Compound & Space group & System & Theory & Remark & Energy of formation [eV] \\
\hline
Hf$_2$Mo$_2$C$_3$ & R3m, #160 & neutral Vac$_\text{Hf}$ defect (3-fold site), 28-atom cell, from the pure elements & PET-OMat-S (machine-learned potential) & - & 3.7 \\
fluorite-type CoSi$_2$ & - & neutral Co$_\text{i}$ defect, 24-atom cell, Si-rich & GGA-PBEsol & - & 1.2 \\
HfSiC$_2$ & Cmc2$_1$, #36 & neutral Vac$_\text{C}$ defect (next to 3 Hf and 1 Si), under +1.5% of biaxial strain in the (10-10) plane (on the ordered crystal's own axes), 32-atom cell, from the pure elements & SevenNet-l3i5+D3(BJ) (machine-learned potential) & - & 0.3 \\
HfGeO$_4$ & I4$_1$/a, #88 & neutral Vac$_\text{O}$ defect, 24-atom cell, from the pure elements & GGA-PBEsol & doubtful: it includes the strain energy of another functional's geometry & 4.2 \\
GaB$_5$As$_6$ & Pmm2, #25 & neutral Vac$_\text{B}$ defect (site 3 of 3), 24-atom cell, from the pure elements & r²SCAN & - & 2.3 \\
RuB$_2$ & Pmmn, #59 & neutral Vac$_\text{B}$ defect, 24-atom cell, B-rich & r²SCAN & - & 1.2 \\
ZrPtSi2 & Pmc21 & neutral Pt-on-Zr antisite, 32-atom cell, from the pure elements & PET-MAD-S 1.6 (machine-learned potential) & - & 0.1 \\
WSSe & P-6m2 & neutral Se vacancy, 24-atom cell, from the pure elements & PET-MAD-S 1.6+D3(BJ) (machine-learned potential) & - & 3.2 \\
Zr$_3$CN$_2$ & P$\bar{3}$m1, #164 & neutral Vac$_\text{N}$ defect, 24-atom cell, from the pure elements & PET-OMat-S (machine-learned potential) & - & 3.3 \\
VWS3Se & P3m1 & neutral selenium vacancy (Vac_Se), supercell size: 24 atoms, reference: pure elements & SevenNet-l3i5 (machine-learned potential) & doubtful: it includes the strain energy of another functional's geometry & 1.9 \\
Ga5AlN4As2 & P3m1 & neutral As vacancy (next to 3 Al and 1 Ga), 36-atom cell, from the pure elements & r²SCAN & - & -0.3 \\
Li$_3$Ag & Fm$\bar{3}$m, #225 & neutral H$_\text{i}$ defect, 32-atom cell, Ag-rich & r²SCAN+D3(BJ) & doubtful: it includes the strain energy of another functional's geometry & -0.3 \\